Within RPBE//rev-vdW-DF2, cleavage of iodine from surface-bound AlI₃, with AlI₂ and I both staying adsorbed, on NiAl(100) terminated by aluminum (remark: this method puts whole depositions too far uphill; an adsorbate has partly split) is found to have a reaction energy with each species adsorbed separately of -0.39 eV. The band of the Ru-C stretch of CH2 bonded to C and Ru (mixed with the skeletal bend at C bonded to O and Ru; skeletal bend at Ru bonded to three Al and six C; the higher in wavenumber of 2 such; one mode per cell) at the reacting site after the step Ru(dmbd)(CO)3 → Ru(dmbd)(CO)2* + CO* (dmbd = 2,3-dimethylbutadiene) on bare aluminum (111) substrate (1.1 nm² cell) was studied in rev-vdW-DF2 (remark: such values missed their lab check in r2SCAN+rVV10; the product may have lower forms), where its ν̃_harm equals 363 cm⁻¹. Within transition-state theory on r²SCAN+rVV10, an isolated Nb adatom at the A-type step (square microfacet) of Ag(111) (remark: this method missed its lab check on barriers; the adatom is metastable, as it's lower once it enters or rearranges the surface; only a scale, as the barrier is under 3 kT) is found to have a k_terrace per path for hopping (T = 25 °C) of 4.4e+11 s⁻¹, a k_terrace per path for hopping (T = 100 °C) of 5.2e+11 s⁻¹, a k_terrace per path for hopping (T = 250 °C) of 6.3e+11 s⁻¹ and a k_terrace per path for hopping (T = 400 °C) of 7e+11 s⁻¹. The O atom (of those within 4 Å) whose 1s level changes most at interstitial H (charge -1) in In₂O₃ in the amorphous state was studied in HSE06 ΔSCF on r²SCAN geometries (remark: not checked against measurements; a learned potential made the glass; without the cell's charged background, about 0.2 eV higher per unit of positive charge; some sites aren't minima in HSE06; some sites include a lasting rearrangement of the glass; most sites probably have a lower form), where its O 1s XPS binding-energy shift from the element's mean in the defect-free film (28-site average) equals -0.32 eV, its O 1s core-level binding energy shift relative to the O average in the defect-free film (minimum over 28 sites) equals -0.88 eV, its O 1s core-level binding energy shift relative to the O average in the defect-free film (maximum over 28 sites) equals 0.35 eV, its mean O 1s core-level binding-energy shift over the 10 sites bonded to 3 In (relative to the O mean in the defect-free film) equals -0.56 eV and its mean O 1s core-level binding-energy shift over the 18 sites bonded to 4 In (relative to the O mean in the defect-free film) equals -0.19 eV. Ru/Cu(110) (single adatom, 1.5% biaxial compression) was studied in r²SCAN+rVV10 (remark: not checked against measurements), where its activation barrier for atomic exchange between the adatom and the surface layer equals 0.342 eV. Er-doped polar orthorhombic Hf₀.₅Zr₀.₅O₂ (Pca2₁) with Er on 6.25% of cation sites and charge-compensating vacancies on 1.56% of O sites ((111) film at 0% biaxial strain, one quasi-random Hf15Zr15Er2O63 cell, uniform polarization reversal through the tetragonal structure) was studied in r2SCAN (remark: the same calculation in r2SCAN+rVV10 missed its lab check; real films switch at far lower fields), where its intrinsic coercive field from max. dE/dP along the path, forward switching equals 10.9 MV/cm and its homogeneous-switching coercive field from the path's steepest slope, backward equals 9.0 MV/cm. Within HSE06, K in an interstitial position in orthorhombic tantalum(V) nitride is found to have a dNN(K–N) at q = +1 of 2.51 angstrom. Within r²SCAN+rVV10 on rev-vdW-DF2 geometries, an ordered monolayer of the alcohol C8H18O (R-OH → RO* + ½ H2, R = octyl) on adsorbate-free Au(111) surface (remark: not checked against measurements; without the herringbone reconstruction; a small difference, which magnifies errors) is found to have a ΔE per added molecule (3.92 → 4.58 molecules/nm², ΔE < 0 favorable) of -0.1 eV and a ΔE per added molecule (4.58 → 5.49 molecules/nm², ΔE < 0 favorable) of 0.2 eV. Within HSE06 on r²SCAN geometries (VASP), interstitial Li at the (0001) I3 (T2) stacking fault in silicon (Si) (P6₃/mmc) (charge +1, relative to its lowest site in the bulk) (remark: not checked against measurements) is found to have an E_seg (0.0 Å from the fault midplane, coordinated by 6 Si) of 0.014 eV. the N adsorbate on a stepped Ir(211) slab (the most weakly bound atom of an adsorbed layer of 9.6 N atoms/nm² (7 per cell), with the others left on the surface, most stable site) was studied in rev-vdW-DF2 (remark: metastable, as a structure with two adatoms bonded lies lower), where its largest N-induced displacement of a host atom (all N atoms in the cell combined) equals 0.47 angstrom and its host-lattice strain energy per cell due to all N atoms equals 1.97 eV. Interstitial Mo in rhombohedral Bi2Se3 (R-3m) (with the pure elements as reservoirs) was studied in r²SCAN+rVV10 with HSE06 band edges (remark: a lower state may be missing; not checked against measurements), where its midgap formation energy equals 0.56 eV and its thermodynamically stable charge state at EF = E_VBM + Eg/2 equals 3 e. An N atom (in C6H18N3Ti; bonded to 2 C and Ti) of the adsorbed product of the step O-H* + Ti(NMe2)4 → O-Ti(NMe2)3* + HNMe2 on hydroxylated bixbyite Y2O3(111), with 3.1 bridging OH per nm² (coverage 0.52 per nm²) was studied in r²SCAN ΔSCF on r²SCAN+rVV10 geometries (remark: its lab check passed, but had no case like this; the product may have lower forms), where its N 1s binding energy (referenced to the vacuum level of the adsorbate-free surface, calibrated to one measured line) equals 402.38 eV. Within HSE06 on r²SCAN geometries, an O atom (bonded to 1 In and 3 Zn; 3.48 Å from the defect) at interstitial H (charge +1; as a hydroxyl; nearest metals Zn at 2.6 Å, In at 2.6 Å, Ga at 2.6 Å, In at 2.7 Å and Zn at 2.8 Å) in InGaZnO₄ in the amorphous state (remark: such values missed their lab check; a learned potential made the glass; includes a lasting rearrangement of the glass) is found to have a ¹⁷O quadrupole coupling constant (C_Q) of -2.30 MHz. Vacancy-assisted Au migration in hafnium carbide (HfC) (Fm3̄m) (on C's site, paired with a vacancy of C) was studied in RPBE on r²SCAN geometries (remark: not checked against measurements), where its impurity–vacancy binding energy (positive if attractive) equals 0.16 eV. a single Ru adatom at an A step (with a square microfacet) of Re(0001) was studied in transition-state theory on PBEsol with r²SCAN+rVV10's prefactor (remark: the same calculation in r2SCAN+rVV10 missed its lab check on barriers), where its edge-diffusion jump rate per path along the base of the step at 25 °C equals 2.3e-08 s⁻¹, its edge-diffusion jump rate per path along the base of the step at 100 °C equals 0.00030 s⁻¹, its edge-diffusion jump rate per path along the base of the step at 250 °C equals 14 s⁻¹ and its edge-diffusion jump rate per path along the base of the step at 400 °C equals 5700 s⁻¹. Within harmonic transition-state theory on optB88-vdW//rev-vdW-DF2, the reaction Ni(CH2CHCH2)2* → Ni(CH2CHCH2)* + CH2CHCH2* on Ni-terminated δ-Ni2Si(100) (axes b < a < c) precovered with 7.6 H per nm² (1.05 nm² cell) (remark: the same calculation in rev-vdW-DF2 missed its lab check on clean surfaces' barriers; may be too fast, as any rise to the separated fragments isn't counted) is found to have a log10 of the forward rate constant in s⁻¹ at 200 °C of 12.2, a log10 of the forward rate constant in s⁻¹ at 300 °C of 12.3, a log10 of the forward rate constant in s⁻¹ at 400 °C of 12.4 and a log10 of the probability of reaction per impinging gas molecule at 300 °C, provided the layer does not block it of 0.0.